First-principles data

Compound, Symmetry, System, Functional, Remark, Result
ScHfIn4, F-43m, -, PET-OMAD-S (machine-learned potential), -, lowest optical phonon at the zone centre (negative if imaginary) -48.97 cm⁻¹
Sn3Bi6Te11Se, Cm, -, LDA, doubtful: it includes the strain energy of another functional's geometry, formation energy -0.24 eV per atom
AgGaP2Se6, P-31c, -0.5% biaxial strain in the (0001) plane, CHGNet 0.3.0+D3(BJ) (machine-learned potential), -, "energy relative to the unstrained cell 0.112 meV/atom; mean in-plane stress, positive in tension -0.201 GPa"
strontium yttrium silver selenide (SrYAgSe3), Cmcm, +1.5% biaxial strain in the (100) plane, MACE-MPA-0 (machine-learned potential), -, volume 26.6 Å³ per atom